We ran PBEsol on a neutral vacancy on the nickel sublattice (VNi) in Fe1 Ni1 (R-3m, No. 166) (periodic cell with 32 atoms) and found that its density of states N(E) averaged over approximately EF ± 0.4 eV is 1.115 states/eV per atom, its DOS spin polarization near EF is -39.82 %, its total spin magnetic moment of the cell is 49.64 μ_B and its maximum local spin moment is 2.505 μ_B.

We ran PBEsol on Bi1 Ni3 Sn3 (Cm, No. 8) and found that its density of states N(E) averaged over approximately EF ± 0.4 eV is 0.454 states/eV per atom.

We ran PBE on Hf1 O4 W1 (P4/mmm, No. 123) and found that its density of states N(E) averaged over approximately EF ± 0.4 eV is 0.650 states/eV per atom.

We ran PBEsol on Ag1 Li1 (I4_1/amd, No. 141) and found that its density of states N(E) averaged over approximately EF ± 0.4 eV is 0.306 states/eV per atom.

When an indium substitutional on chromium (InCr) in Cr1 Mo2 N4 W1 (P-3m1, No. 164) (1 out of 4) is calculated with LAK, the density of states N(E) averaged over approximately EF ± 0.4 eV is 0.393 states/eV per atom.

We ran r²SCAN+rVV10 on an arsenic substitutional on oxygen (AsO) (site 1 of 3) in Ir3 O8 W1 (Cmmm, No. 65) (1 out of 16) and found that its density of states N(E) averaged over approximately EF ± 0.4 eV is 0.387 states/eV per atom.

When a chlorine substitutional on carbon (ClC) (next to 1 Nb and 5 Ti) in C4 Nb1 Ti7 (R3m, No. 160) (Cl doping level: 12.5%) is calculated with PBE, the density of states N(E) averaged over approximately EF ± 0.4 eV is 0.753 states/eV per atom.

When a lutetium substitutional on scandium (LuSc) in C15 ScIr2 (1 out of 8) is calculated with PBE, the density of states N(E) averaged over approximately EF ± 0.4 eV is 0.792 states/eV per atom.

We ran optB88-vdW on an indium substitutional on aluminum (InAl) in Al1 C1 Ta1 Ti1 (P-3m1, No. 164) (1 out of 8) and found that its density of states N(E) averaged over approximately EF ± 0.4 eV is 0.318 states/eV per atom.

We ran PBEsol on a nitrogen substitutional on oxygen (NO) (site 2 of 5) in Hf1 O5 W1 (Pm, No. 6) (N doping level: 10%) (remark: doubtful) and found that its density of states N(E) averaged over approximately EF ± 0.4 eV is 0.330 states/eV per atom.

When a neutral vacancy on the germanium sublattice (VGe) in Ge1 Pb1 (F-43m, No. 216) (periodic cell with 32 atoms) is calculated with PBE, the density of states N(E) averaged over approximately EF ± 0.4 eV is 0.369 states/eV per atom.

When a palladium substitutional on nickel (PdNi) (site 2 of 2) in Ir1 Ni2 Pt1 Si4 (Pm, No. 6) (with 12.5% palladium and -1% equibiaxial strain parallel to (100) in the ordered crystal's frame) is calculated with SCAN, the density of states N(E) averaged over approximately EF ± 0.4 eV is 0.244 states/eV per atom.